one Cu atom on free-standing monolayer 1H-WSe2 with one Se vacancy in the upper face / RPBE on r²SCAN+rVV10 geometries (remark: not checked against measurements; the path crosses beside the opening) / energy barrier for penetration through the sheet from above, measured from the landing site 3.85 eV / permeation barrier through the sheet from the lower side, relative to the adsorption site where the atom lands 2.25 eV
one Ni atom on free-standing pristine monolayer 1T-TiS2 / rev-vdW-DF2 on r²SCAN+rVV10 geometries (remark: not checked against measurements) / Eb for penetration through the sheet, from the landing site 1.97 eV
lone ruthenium atom on a free-standing one-layer 1T-PtSe2 membrane with one missing Se atom in the top face / r²SCAN+rVV10 (remark: not checked against measurements; the top is a crossing of two electronic states) / energy barrier for penetration through the sheet from above, measured from the landing site 2.88 eV / permeation barrier through the sheet from the lower side, relative to the adsorption site where the atom lands 0.02 eV
one Li atom on free-standing single-layer h-BN with a tetravacancy (one N and its three neighbours) having 6 H-terminated rim atoms, one H each / rev-vdW-DF2 on r²SCAN+rVV10 geometries (remark: not checked against measurements) / Eb for penetration through the sheet, from the landing site 0.49 eV
single Zr atom on freestanding pristine monolayer 1H-WS2 / r²SCAN+rVV10 (remark: not checked against measurements; assumes that the spin changes freely) / Eb for penetration through the sheet, from the landing site 3.55 eV
one Ni atom on substrate-free monolayer 1H-MoTe2 with one vacant Mo site / HSE06+rVV10 on r²SCAN+rVV10 geometries (remark: not checked against measurements; a trap on the path costs more to leave; assumes that the spin changes freely) / Eb for penetration through the sheet, from the landing site 0.05 eV
one V atom on free-standing single-layer h-BN with a tetravacancy (one N and its three neighbours) having 6 H-terminated rim atoms, one H each / RPBE on r²SCAN+rVV10 geometries (remark: not checked against measurements) / Eb for penetration through the sheet, from the landing site 1.01 eV
one Bi atom on free-standing monolayer 1H-MoS2 with O in place of both S atoms of one column / RPBE on r²SCAN+rVV10 geometries (remark: not checked against measurements; assumes that the spin changes freely) / Eb for penetration through the sheet, from the landing site 7.64 eV